At the DFT (r2SCAN) level, a-SiO₂-K₂O-Al₂O₃-B₂O₃ (molar ratio 74.2:13.2:6.3:6.3) (remark: a learned potential made the glass) shows a total dielectric constant (electronic + ionic) of 5.38.
According to DFT (r2SCAN), amorphous Si61Mg39 oxynitride with 30% N (remark: a learned potential made the glass) has a total dielectric constant (electronic + ionic) of 7.90.
According to DFT (r2SCAN), Ni₅₀Au₂₂La₁₈P₁₀ metallic glass (remark: a learned potential made the glass) has a gravimetric density of 9.902 g/cm^3, a mean coordination of 11.0, a bond length (mean) of 2.806 Å and a formation energy E_f of -0.458 eV/atom.
At the r²SCAN+rVV10 level, a-SiO₂-CaO-ZnO-ZrO₂ (molar ratio 63:14:12:11) (remark: a learned potential made the glass) shows a gravimetric density of 2.979 g/cm^3, a Young's modulus of 70.2 GPa, an average cation coordination of 4.52, a bond length (mean) of 1.881 Å and a formation energy E_f of -2.98 eV/atom.
According to r²SCAN with HSE06's shift, a-Si₀.₆₉Ca₀.₃₁O₀.₇₆N₀.₆₂ (remark: a learned potential made the glass) has a theoretical optical gap E_opt from Tauc extrapolation of 5.14 eV and a n (λ = 633 nm) of 1.812.
According to a learned potential, a-Ta₂O₅-Al₂O₃-La₂O₃-SiO₂ (molar ratio 39.8:19.5:17.7:23) has a specific mass of 5.876 g/cm^3, an atomic density of 70.63 atoms/nm³ and a mean coordination of the cations of 5.572.
According to r²SCAN+rVV10, a-Hf₀.₈₅Lu₀.₀₉Si₀.₀₆O₀.₇₈N₀.₇₈ (remark: a learned potential made the glass) has a gravimetric density of 9.606 g/cm^3, a Young's modulus of 161 GPa, an average cation coordination of 5.72, a bond length (mean) of 2.129 Å and a formation energy E_f of -2.65 eV/atom.
At the r²SCAN with HSE06's shift level, a-Al₂O₃-B₂O₃ (molar ratio 54:46) (remark: a learned potential made the glass) shows a theoretical optical gap E_opt from Tauc extrapolation of 6.49 eV and a n (λ = 633 nm) of 1.570.